Calculated properties

hybrid DFT (HSE06) run on wurtzite OZn (P63mc), Ni(Zn), charge 0, spin 1, about Cs symmetry, nucleus: O with 1 Ni at 1.97 Å and 3 Zn at 1.97 to 1.98 Å, 1.97 Å from the atom with the most spin, mean of 2 alike finished: Fermi contact hyperfine coupling a_iso of ¹⁷O = -16.1 MHz, anisotropic part b of the ¹⁷O hyperfine interaction (A∥ = a_iso + 2b) = -4.62 MHz, ¹⁷O quadrupole coupling constant = -0.32 MHz, quadrupolar asymmetry parameter ηQ = 0.37, net unpaired spin inside the atomic Voronoi polyhedron = 0.051 electrons, spin-up minus spin-down s occupation in the atom's PAW sphere = 0.004 electrons
optB88-vdW//rev-vdW-DF2 run on SiH2I2* dissociation to SiHI2* + H* on the (112) face of Si-terminated tetragonal MoSi2 carrying 2.4 (CH3)3CN per nm², 1.65 nm² surface supercell (remark: not checked against measurements) finished: energy change of the surface reaction, each species adsorbed on its own = -1.02 eV
binary-encounter-Bethe (BEB) theory on G0W0 levels//ωB97X-D3(BJ) run on gaseous Ga(OH)2, name: dihydroxogallium (remark: not checked against measurements) finished: total ionization cross section at an incident electron energy of 70 eV = 7.19 Å², total ionization cross section at an incident electron energy of 100 eV = 7.30 Å², total ionization cross section at an incident electron energy of 200 eV = 6.33 Å², total ionization cross section at an incident electron energy of 500 eV = 4.12 Å², total ionization cross section at an incident electron energy of 1000 eV = 2.64 Å²
LAK on r2SCAN geometries run on InGaZnO4 (amorphous), O atom (bonded to 2 In and 1 Ga; 3.84 Å from the defect) at interstitial H (charge +1; as a hydroxyl; nearest metals Ga at 2.6 Å, In at 2.7 Å, In at 2.7 Å, Ga at 3.0 Å and Zn at 3.4 Å) (remark: such values missed their lab check; a learned potential made the glass; includes a lasting rearrangement of the glass) finished: electric quadrupole coupling constant C_Q of the O-17 nucleus = 4.71 MHz
harmonic transition-state theory on r2SCAN+rVV10//rev-vdW-DF2 run on adsorbed Si2H6 reacting with adsorbed Cl to give adsorbed SiH3SiH2 plus adsorbed HCl on the Si-terminated (111) surface of NiSi2 precovered with 8.7 Cl per nm², 1.15 nm² surface supercell (remark: the same calculation in rev-vdW-DF2 missed its lab check on clean surfaces' barriers; the surface itself rearranges; the layer rearranges into a higher form than its reference, and a lower one may exist; the barrier may be too high, as the path starts above the reactants' lowest state; a lower path, on which other bonds change too, may exist) finished: log10 of the forward rate constant in s⁻¹ at 200 °C, per site at unit coverages = -19.6, log10 of the forward rate constant in s⁻¹ at 300 °C, per site at unit coverages = -14.3, log10 of the forward rate constant in s⁻¹ at 400 °C, per site at unit coverages = -10.5, log10 of the reverse reaction rate per site in s⁻¹ at unit coverages and 300 °C = -9.2
LDA on r2SCAN+rVV10 geometries run on TiN/Al0.67Sc0.33N/TiN stack in short circuit ((0001)-oriented wurtzite film, Ti-terminated (111) electrodes), 8 cation planes thick, ordered alloy with zigzag chains of the rarer cation, rock-salt TiN strained to fit the film, abrupt single-domain model, polarized from bottom to top, with one added H atom in the top electrode, one per 55 Å², neutral cell (remark: not checked against measurements; the electrode is strained by up to 5.6%) finished: added-H formation energy with H2 at 0 K as reference, no corrections = 2.36 eV
PBEsol ΔSCF on HSE06 geometries run on GaN(0001) with an overlayer of Al2SiO5, N atom (bonded to 1 Ge at 1.92 Å and 3 Ga at 1.96 to 2.02 Å; bonded to the added Ge; 1.5 Å into the GaN from the interface at the Ga face (0001) of GaN) at a Ga dangling bond (backed by three N) with Ge in place of the Ga (charge +1; spin moment 1 μB; 0.9 Å into the GaN from the interface at the Ga face (0001) of GaN) in a stack (remark: atoms' shifts narrowly missed their lab check; one small model of the interface) finished: N 1s initial-state shift referenced to the same atom without the defect = 1.15 eV, final-state term of ΔEB(N 1s) relative to the same atom in the defect-free model = -0.23 eV
HISS run on amorphous indium tin oxide (In:Sn = 5:1 in atomic ratio) with interstitial hydrogen, mean over samples (remark: a learned potential made the glass; the activation energy is too high, to judge by measurements on In-Ga-Zn oxides) finished: long-range migration enthalpy Em from the ground-state site, q = +1 = 1.56 eV